Computed values

## CuAl (C2/m), F at a vacancy of Cu near Cu on Al's site, single substitution at one Al site, Wyckoff 2d, lattice angle β = 125°
GGA-PBEsol results
remark: not checked against measurements
formation energy relative to that of off-center F on Al's site, at the 2d Al site: -0.63 eV